First-principles data

Formula; Space group; Functional; Result
Nb₆RhSn; Pm3̄; DFT-r2SCAN; "5p-projected electron count per Sn site in the occupied bands 2.8; centre of gravity of the occupied Sn 5p states with respect to the Fermi energy -3.71 eV"
B₄MoTi₃W₂; Amm2; DFT-r2SCAN; "minimum B–B interatomic distance 1.84 Å; nearest-neighbour W–B distance 2.35 Å; nearest-neighbour Ti–B distance 2.36 Å; nearest-neighbour Mo–B distance 2.38 Å"
Ce₃Cs₄NaTe₈; R3̄m; r2SCAN+rVV10; density of states at the Fermi level with spin-orbit coupling 0.70 per eV per atom
CuNi₄Zr; F4̄3m; DFT-r2SCAN; formation energy from the elements -0.34 eV per atom
CsGaO₂; Cmce; DFT-HSE06; "calculated minimum direct band gap 4.91 eV; bandgap calculated with spin–orbit coupling (SOC) 4.76 eV"
Ga₂Pd₈Sn; C2/m; DFT-r2SCAN; "CIELAB lightness 80; colour parameter a* 0.00; b* coordinate in CIELAB colour space 6; chroma C* 6"
ZnSnSbAs; Cc; r2SCAN+rVV10 shifted to the HSE06 gap; "n (λ = 589 nm, E at 4° to c) 3.86; nb(589 nm) 4.61; n(589 nm) nearly ⊥ bc 4.79"
Ba₂CaS₃; P3̄m1; r2SCAN+rVV10; atomic volume 29.2 Å^3/atom